| compound | case | method | remark | shortest distance from the molecule's C to the surface's W [Å] | shortest distance from the molecule's N to the surface's W [Å] | shortest distance from the molecule's O to the surface's W [Å] | elongation of the molecule's most stretched N-O bond on adsorption [%] | net Bader charge of the adsorbed molecule [e] |
|---|---|---|---|---|---|---|---|---|
| clean W(110) | dicarbonyl(methylcyclopentadienyl)(nitrosyl)molybdenum adsorbed, surface cell area 1.13 nm² | r2SCAN+rVV10 | the adsorbed molecule has a nearly broken bond | 2.06 | 2.02 | 1.99 | 24 | -3.11 |